With DFT-r2SCAN, we obtain for rhombohedral MnGe2Se4 in #166 a largest atomic moment of 3.85 μB, a magnetisation of 0.00 T, a size of the spin polarisation at Fermi level of 0.00 % and a lead of parallel spins over the best other order of -35 meV per magnetic atom.
With DFT-r2SCAN, we obtain for Y3Ni4P4 in Immm a volume of 15.4 Å³ per atom.
With r2SCAN+rVV10, we obtain for a (21-30) slab of trigonal MgBe4Te5 in #156 a surface energy of 0.44 J/m².
With DFT-r2SCAN, we obtain for tetragonal GdV2O4 in #141 a shear modulus of 76 GPa and a Young's modulus of 199 GPa.
With DFT-r2SCAN, we obtain for CuAl7Ru8O32 in P-1 a density of 5.53 g/cm³, an energy above competing phases of 17 meV/atom and a cohesive energy of 5.38 eV/atom.
Calculations on orthorhombic LiGe2Te3 in #62 with r2SCAN+rVV10 yield a volume of 26.8 Å³ per atom.
With DD-r2SCANH with spin-orbit coupling, we obtain for tetragonal SnGe2Si in #122 an excess of the least direct gap over the band gap by DD-r2SCANH of 0.11 eV.
Calculations on orthorhombic SrRh2B2 in #70 (temperature: 1600) with PET-MAD corrected by r2SCAN, by classical dynamics yield a mean linear thermal expansion from 300 K to 1600 K in dynamics under a potential corrected by DFT of 10.0 10⁻⁶/K.
Calculations on rhombohedral RbScO2 in #166 with DFT-r2SCAN yield a calculated band gap of 3.84 eV.
With DFT-r2SCAN, we obtain for a (0001) slab of rhombohedral InGaO2 in #155 an ionization energy of 4.10 eV.
Calculations on a (112) slab of tetragonal LaSb in #123 with r2SCAN+rVV10 yield a work function of 2.92 eV.
With DFT-r2SCAN, we obtain for an interstitial H atom in orthorhombic TiNb2Mo in #71 a binding energy of one added H atom of 0.49 eV, a volume that one added H atom takes up of 2.3 Å³ and a change of the cell's net moment with one H atom added of 0.00 μB.
Calculations on tetragonal CsRb2SiF7 in #127 with DFT-r2SCAN yield a bulk modulus of 31 GPa.
Calculations on tetragonal RbBrF4 in #140 with r2SCAN+U yield a volume of 19.6 Å³ per atom.
With r2SCAN+U, we obtain for orthorhombic Dy2FeN3 in #71 a bulk modulus of 184 GPa.
Calculations on hexagonal Gd3Ru2In4 in #174 with DFT-r2SCAN yield a density of 9.16 g/cm³, an energy above competing phases of -1 meV/atom, a cohesive energy of 4.29 eV/atom and a states at Fermi level of 0.75 per eV per atom.